{"compound": "zabuyelite (Li2CO3)", "space_group": "C2/c, monoclinic", "method": "DFT-r2SCAN", "elongation of the equilibrium crystal shape": 1.23, "flatness of the equilibrium crystal habit": 2.02, "fractional area of the dominant set of symmetry-equivalent faces on the Wulff polyhedron [%]": 45, "area-weighted mean surface energy from the Wulff construction [J/m²]": 0.416, "5 nm particle formation energy [eV/atom]": -1.986, "sphericity (Wulff construction)": 0.80}
{"compound": "Ge2Se3", "space_group": "R-3m, rhombohedral", "method": "r²SCAN+rVV10", "elongation of the equilibrium crystal shape": 1, "flatness of the equilibrium crystal habit": 2.01, "area-weighted mean surface energy from the Wulff construction [J/m²]": 0.29, "5 nm particle formation energy [eV/atom]": -0.146, "sphericity (Wulff construction)": 0.85}
{"compound": "K3SbSe4", "space_group": "I-43m, cubic", "method": "r²SCAN+rVV10", "elongation of the equilibrium crystal shape": 1, "flatness of the equilibrium crystal habit": 1, "fractional area of the dominant set of symmetry-equivalent faces on the Wulff polyhedron [%]": 83, "area-weighted mean surface energy from the Wulff construction [J/m²]": 0.318, "5 nm particle formation energy [eV/atom]": -0.946, "sphericity (Wulff construction)": 0.93}
{"compound": "Ca3PtSn3", "space_group": "C2/m, monoclinic", "method": "r²SCAN+rVV10", "elongation of the equilibrium crystal shape": 1.11, "flatness of the equilibrium crystal habit": 1.214, "fractional area of the dominant set of symmetry-equivalent faces on the Wulff polyhedron [%]": 31, "area-weighted mean surface energy from the Wulff construction [J/m²]": 0.85, "5 nm particle formation energy [eV/atom]": -0.681, "sphericity (Wulff construction)": 0.91}
{"compound": "Mg2Hg3Se5", "space_group": "I-4m2, tetragonal", "method": "r²SCAN+rVV10", "elongation of the equilibrium crystal shape": 1, "flatness of the equilibrium crystal habit": 1.61, "fractional area of the dominant set of symmetry-equivalent faces on the Wulff polyhedron [%]": 38, "area-weighted mean surface energy from the Wulff construction [J/m²]": 0.37, "5 nm particle formation energy [eV/atom]": -0.618, "sphericity (Wulff construction)": 0.86}
{"compound": "Sc4ZrO", "space_group": "C2/c, monoclinic", "method": "DFT-r2SCAN", "elongation of the equilibrium crystal shape": 1.07, "flatness of the equilibrium crystal habit": 1, "fractional area of the dominant set of symmetry-equivalent faces on the Wulff polyhedron [%]": 22, "area-weighted mean surface energy from the Wulff construction [J/m²]": 1.356, "5 nm particle formation energy [eV/atom]": -0.839, "sphericity (Wulff construction)": 0.95}
{"compound": "Sr3GaGe3", "space_group": "C2/m, monoclinic", "method": "r²SCAN+rVV10", "elongation of the equilibrium crystal shape": 1.07, "flatness of the equilibrium crystal habit": 1.39, "fractional area of the dominant set of symmetry-equivalent faces on the Wulff polyhedron [%]": 37, "area-weighted mean surface energy from the Wulff construction [J/m²]": 0.67, "5 nm particle formation energy [eV/atom]": -0.503, "sphericity (Wulff construction)": 0.89}
{"compound": "Hf2GaGe", "space_group": "P2_1/m, monoclinic", "method": "DFT-r2SCAN", "elongation of the equilibrium crystal shape": 1.01, "flatness of the equilibrium crystal habit": 1.04, "area-weighted mean surface energy from the Wulff construction [J/m²]": 1.586, "5 nm particle formation energy [eV/atom]": -0.451, "sphericity (Wulff construction)": 0.88}
{"compound": "La2Mg2Sb3", "space_group": "C2/m, monoclinic", "method": "r²SCAN+rVV10", "elongation of the equilibrium crystal shape": 1.13, "flatness of the equilibrium crystal habit": 1.006, "fractional area of the dominant set of symmetry-equivalent faces on the Wulff polyhedron [%]": 20, "area-weighted mean surface energy from the Wulff construction [J/m²]": 0.72, "5 nm particle formation energy [eV/atom]": -0.824, "sphericity (Wulff construction)": 0.93}
{"compound": "NiPd2F9", "space_group": "P321, trigonal", "method": "DFT-r2SCAN", "elongation of the equilibrium crystal shape": 1.09, "flatness of the equilibrium crystal habit": 1, "fractional area of the dominant set of symmetry-equivalent faces on the Wulff polyhedron [%]": 90, "area-weighted mean surface energy from the Wulff construction [J/m²]": 0.37, "5 nm particle formation energy [eV/atom]": -1.562, "sphericity (Wulff construction)": 0.83}
{"compound": "Eu2Br5", "space_group": "P2_1/m, monoclinic", "method": "r²SCAN+rVV10", "elongation of the equilibrium crystal shape": 1.25, "flatness of the equilibrium crystal habit": 2.17, "fractional area of the dominant set of symmetry-equivalent faces on the Wulff polyhedron [%]": 48, "area-weighted mean surface energy from the Wulff construction [J/m²]": 0.22, "5 nm particle formation energy [eV/atom]": -2.063, "sphericity (Wulff construction)": 0.79}
{"compound": "Eu3InO", "space_group": "Pm-3m, cubic", "method": "DFT-r2SCAN", "elongation of the equilibrium crystal shape": 1, "flatness of the equilibrium crystal habit": 1, "fractional area of the dominant set of symmetry-equivalent faces on the Wulff polyhedron [%]": 41, "area-weighted mean surface energy from the Wulff construction [J/m²]": 0.761, "5 nm particle formation energy [eV/atom]": -1.368, "sphericity (Wulff construction)": 0.96}